Calculated properties

At the r2SCAN meta-GGA level, the 193Ir nuclear gamma resonance (NGR) spectrum of Ca4Ir2Zn3 (C2/m, No. 12) shows an Ir quadrupole splitting of 3.19 mm/s, a main component Vzz of the EFG tensor at Ir of 19.5 ×10²¹ V/m² and an electric field gradient asymmetry η at the iridium nucleus of 0.61.
At the r2SCAN + SOC level, Fe2Pt3Ag (P4/mmm, No. 123) shows a Fe orbital moment for magnetization along the c axis of 0.063 μB and a Fe orbital magnetic moment (spin quantization axis along a) of 0.056 μB.
According to r2SCAN + SOC, MnS2 (C2/m) has a magnetocrystalline anisotropy constant of 0.096 MJ/m³ and a magneto-crystalline anisotropy energy E_MCA of 0.033 meV per magnetic atom.
At the r2SCAN meta-GGA level, the 197Au nuclear gamma resonance (NGR) spectrum of ZnNiAu2O6 (C2/c, No. 15) shows an Au quadrupole splitting of 0.77 mm/s, a main component Vzz of the EFG tensor at Au of 6.92 ×10²¹ V/m² and an electric field gradient asymmetry η at the gold nucleus of 0.53.
At the r2SCAN+rVV10 level, a Pd3B(110)/NbAs(001) stack (remark: the work of separation and contact potential missed their lab checks) shows a work of separation (WoS) of 2.31 J m⁻² and a work function of Pd3B minus that of NbAs of 0.44 eV.
At the HSE06 + SOC level, holes in K2ThF6 (P-62m) (remark: The holes are so heavy that they may hop rather than move in bands, which the calculation assumes) shows a Seebeck coefficient at 600 K and a carrier concentration of 1e+18 cm⁻³ of 824 uV/K, a Seebeck coefficient at 600 K and a carrier concentration of 1e+19 cm⁻³ of 626 uV/K, a Seebeck coefficient at 600 K and a carrier concentration of 1e+20 cm⁻³ of 427 uV/K and a Seebeck coefficient at 600 K and a carrier concentration of 1e+21 cm⁻³ of 229 uV/K.
According to r2SCAN meta-GGA, Ag2Cu2O3 (I41/amd) has an antiferromagnetic transition temperature of 45 K, a mean-field estimate of the ordering temperature of 91 K and a Curie-Weiss temperature θCW of -136 K.
At the r2SCAN meta-GGA level, La2MnGe4 (Amm2, No. 38) shows an elastic shear modulus of 42.3 GPa, a modulus of elasticity in tension of 106 GPa, a transverse contraction ratio of 0.25, a Ranganathan–Ostoja-Starzewski anisotropy index of 0.34 and a B/G of 1.66.
According to r2SCAN meta-GGA, a neutral silicon monovacancy (V_Si) in Sr3Si2B6O16 (P-1, No. 2) (Si-rich growth conditions) has an E_f (unrelaxed) of 15.25 eV.
According to r2SCAN meta-GGA, Y12Co6Al (Im-3, No. 204) has an energy width of the spin-wave spectrum of 374 meV.
According to r2SCAN + SOC, FeRh5 (Cmmm, No. 65) has a magnetocrystalline anisotropy constant of 0.82 MJ/m³ and a magneto-crystalline anisotropy energy E_MCA of 0.42 meV per magnetic atom.
According to r2SCAN + SOC, CaRh2O4 (Pnma, No. 62) (remark: The undoped crystal's own electrons and holes change the coefficient by 10 μV/K or more up to 10¹⁹ per cm³ at 900 K, and the second set's often at heavier doping and lower temperature too. Those values, of which some even have their sign reversed, hang on the gap, and on giving electrons and holes the same relaxation time. r2SCAN usually makes a gap too narrow. HSE06 gives these bands a gap of 2.76 eV; The holes are so heavy that they may hop rather than move in bands, which the calculation assumes) has an intrinsic conductivity per unit relaxation time (σ/τ) at T = 600 K of 7.4e-05 ×10¹⁸ per Ω m s.
According to r2SCAN meta-GGA, VNiPt3 (C2/c, No. 15) has an electric field gradient asymmetry η at the nickel nucleus of 0.85.
At the r2SCAN + SOC level, Ti8V2Fe (C2/m, No. 12) shows a V orbital moment for magnetization along [−0.02 0 1] of -0.023 μB, a Fe orbital moment for magnetization along [−0.02 0 1] of 0.028 μB, a V orbital moment for magnetization along the b axis of -0.021 μB and a Fe orbital moment for magnetization along the b axis of 0.026 μB.
According to r2SCAN with HSE06 band edges, a substitutional magnesium impurity at the thulium site (Mg_Tm) in Tm4O4(BO3)Cl (P21/c, No. 14) (Wyck. 4e, frac. coords 0.32 0.61 0.78, defect's lowest-energy growth limit) (remark: further charges may be stable) has an E_form (EF at midgap) of 0.19 eV.
According to r2SCAN meta-GGA, Hf2Ni2Ir (P4/mbm) has a main component Vzz of the EFG tensor at Ir of 19.8 ×10²¹ V/m², an electric field gradient asymmetry η at the iridium nucleus of 0.00, an Ir quadrupolar coupling magnitude of 391 MHz and a highest nuclear quadrupole resonance frequency of iridium of 195 MHz.
At the r2SCAN meta-GGA level, the 197Au nuclear gamma resonance (NGR) spectrum of Ba2Pt3AuGe4 (P-4m2, No. 115) shows an Au quadrupole splitting of 1.05 mm/s, a main component Vzz of the EFG tensor at Au of 9.89 ×10²¹ V/m² and an electric field gradient asymmetry η at the gold nucleus of 0.00.
According to r2SCAN meta-GGA, Hf2VPt (P4/mmm) has a main component Vzz of the EFG tensor at Hf of 1.26 ×10²¹ V/m², a Hf quadrupolar coupling magnitude of 103 MHz and a highest nuclear quadrupole resonance frequency of hafnium of 22.1 MHz.
At the r2SCAN + SOC level, YCo3B2 (P6/mmm, No. 191) shows an Y orbital moment for magnetization along the c axis of -0.001 μB, a Co orbital moment for magnetization along the c axis of 0.021 μB and an orbital moment μL of Y with magnetisation parallel to [120] of -0.002 μB.
At the r2SCAN+rVV10 level, Ba2PtBi5 (I4mm, No. 107) shows a main component Vzz of the EFG tensor at Pt of 11.9 ×10²¹ V/m² and an electric field gradient asymmetry η at the platinum nucleus of 0.00.
According to r2SCAN+rVV10 with HSE06 band edges, Sb2Te2Se on BiI3 has a ΔEc (Sb2Te2Se relative to BiI3) of 0.306 eV.
At the HSE06 + SOC level, mobile holes (h⁺) in Sr4ZrN4 (P-1, No. 2) shows a (PF/τ)_max (900 K) of 18 ×10¹⁰ W/(m K² s).
At the r2SCAN meta-GGA level, KH3PO3F (P21/c, No. 14) shows a u_rms(F) along a at 298 K of 0.192 Å, an rms displacement of F along the b axis at 298 K of 0.233 Å and a √⟨u_c²⟩ of F at 298 K of 0.213 Å.
At the r2SCAN + SOC level, CrPd2Pt (P4/mmm) shows a Cr orbital moment for magnetization along the c axis of 0.062 μB and a Cr orbital magnetic moment (spin quantization axis along a) of 0.037 μB.